Calculated properties

* Zr(NMe2)4 adsorbed on amorphous SiO2 with 4.1 Si-CH3 per nm², coverage 0.69 per nm², intact: ωB97M-V//r2SCAN+rVV10 (remark: not checked against measurements; one small patch, and a learned potential made the glass) adsorption energy (negative if bound) -0.91 eV
* AlMeCl2 adsorbed on β-Si3N4(0001) with 6.0 NH2 and 6.0 NH per nm², coverage 0.67 per nm², intact: rev-vdW-DF2//r2SCAN+rVV10 (remark: not checked against measurements; counts from the monomer, though the vapour can be largely dimers) adsorption energy (negative if bound) -1.87 eV